compound	symmetry	case	method	formation energy from the elements [eV per atom]
Nd₂Tb₄O₈(O₂)	P2/m	-	r2SCAN meta-GGA	-3.53
YAlB2O6	P212121	-	r2SCAN+U	-3.25
W₃SiN₅	P3̄	-	r2SCAN meta-GGA	-0.73
MgNi₃P₂	Pmmn	-	r2SCAN meta-GGA	-0.60
Y8Si	P21/c	no spin	r2SCAN meta-GGA	-0.15
ZrTiVCrGe2	P21/m	-	r2SCAN meta-GGA	-0.57
BaCr₂RuO₆	C2/m	-	r2SCAN+U	-2.23
NbAuSn₂	R3̄m	-	r2SCAN meta-GGA	0.12